crystal  space group  functional  result
monoclinic SbAs3Te6  #11  r²SCAN  calculated smallest direct gap 0.590 eV
cubic CsVCl6  #216  HSE  calculated smallest direct gap 2.165 eV; G_VRH 1.26 GPa; polycrystalline Young's modulus (Hill) 3.45 GPa; stiffness matrix element C11 5.66 GPa; stiffness matrix element C12 4.03 GPa; stiffness matrix element C44 1.68 GPa
tetragonal Sr4Pb3O10  #139  HSE  calculated smallest direct gap 1.631 eV
CsPdO6I  P312  MS2  calculated smallest direct gap 2.259 eV